DFT (r2SCAN) run on La3Au2Zn3 (Cmcm, #63) finished: imaginary part of the interband dielectric function at 0.5 eV = 107, imaginary part of the interband dielectric function at 0.75 eV = 70, imaginary part of the interband dielectric function at 1 eV = 48, imaginary part of the interband dielectric function at 1.25 eV = 30, imaginary part of the interband dielectric function at 1.5 eV = 21, imaginary part of the interband dielectric function at 2 eV = 12
hybrid DFT (HSE06) run on AgMnVCl6 (P-31c, #163) finished: calculated band gap = 2.17 eV
r2SCAN+rVV10 run on TaSe2S (Cmcm, #63) finished: rigidity modulus = 25.5 GPa, Young's modulus E = 64.7 GPa, Poisson ratio = 0.27, mass per unit volume = 7.40 g/cm³, hydrostatic bulk modulus = 38.6 GPa, AU = 4.4
DFT (r2SCAN) run on Co7Pd (Fm-3m) finished: avg. Bader vol. (Pd) = 14.6 Å3, avg. Bader vol. (Co) = 11.0 Å3
r2SCAN+rVV10 run on C24H12I4N2 (P-1, #2) finished: occupation n_2p per C atom = 2.7, C 2p-band center vs. VBM (occupied states) = -5.54 eV, occupation n_1s per H atom = 0.7, H 1s-band center vs. VBM (occupied states) = -6.66 eV, occupation n_2p per N atom = 3.3, N 2p-band center vs. VBM (occupied states) = -4.36 eV
DFT (r2SCAN) run on Ti2AlB2 (Cmmm, #65) finished: imaginary part of the interband dielectric function at 3 eV = 19, imaginary part of the interband dielectric function at 5 eV = 8.6
DFT (r2SCAN) run on YS2 (P21/c, #14) finished: hole eff. mass (c direction) = 0.17 m₀, mh* (∥ b) = 0.37 m₀, hole mass along the a-axis = 17 m₀
DFT (r2SCAN) run on La2RhSn4 (Amm2) finished: avg. Bader vol. (La) = 24.2 Å3, avg. Bader vol. (Rh) = 22.7 Å3, avg. Bader vol. (Sn) = 29.6 Å3
DFT (r2SCAN) run on VNiGa2 (P4/mmm, #123) finished: imaginary part of the interband dielectric function at 0.5 eV = 28, imaginary part of the interband dielectric function at 0.75 eV = 30, imaginary part of the interband dielectric function at 1 eV = 39, imaginary part of the interband dielectric function at 1.25 eV = 29, imaginary part of the interband dielectric function at 1.5 eV = 26, imaginary part of the interband dielectric function at 2 eV = 20
r2SCAN+rVV10 run on Tl3TaSe4 (I-43m) finished: stiffness coefficient c11 = 51.4 GPa, stiffness coefficient c12 = 13.1 GPa, stiffness coefficient c44 = 3.7 GPa
r2SCAN+rVV10 run on AgCuSn2Se4 (Fmm2, #42) finished: minimum Cu–Se interatomic distance = 2.40 Å, minimum Ag–Se interatomic distance = 2.64 Å, minimum Sn–Se interatomic distance = 2.66 Å
hybrid DFT (HSE06) run on Rb4CdCl6 (R-3c) finished: calculated smallest direct gap = 5.53 eV, calculated band gap in the presence of spin-orbit coupling = 5.45 eV